Q: What does RPBE on r2SCAN geometries give for tantalum impurity atoms dissolved in hexagonal zirconium (Zr) (No. 194) (remark: the same calculation in r2SCAN missed its lab check on differences between solutes)?
A: The activation energy for vacancy-mediated diffusion at equilibrium, referenced to the most stable site is 2.90 eV.

Q: What does optB86b-vdW on r2SCAN geometries give for dissolved Ni in W (Im-3m) (remark: the same calculation in r2SCAN missed its lab check on differences between solutes)?
A: The activation energy for vacancy-mediated diffusion at equilibrium, referenced to the most stable site is 4.65 eV.